Calculated properties

We ran SevenNet-l3i5 (machine-learned potential) on triclinic BaAg₂VSeS₃ in P1 (remark: doubtful: the cells may differ in a second way, such as a distortion that only some of them made, so their differences needn't come from the stated change) and found that its volume is 25.5 Å³/atom.
When tetragonal ScHfIr₂ in I4/mmm is calculated with DFT-PBEsol, the volume is 16.6 Å³/atom.
When a substitutional aluminum impurity at the cobalt site in cubic Cs₂CoF₆ in Fm3̄m (1 of 4 replaced) is calculated with DFT-PBEsol, the density of states N(E) averaged over approximately EF ± 0.4 eV is 0.592 states/eV per atom, the spin polarization near EF is -59.44 %, the net spin magnetic moment per cell is 3.995 μ_B and the maximum spin magnetic moment on a single atom is 0.989 μ_B.
When Bi substituting for Pb (site 1 of 4) in Pb7S5Se2 in C2/m (1 in 21) is calculated with hybrid DFT (HSE06), the calculated largest spacing between adjacent energy levels near the Fermi level is 0.736 eV and the calculated electronic gap between occupied and empty levels is 0.000 eV.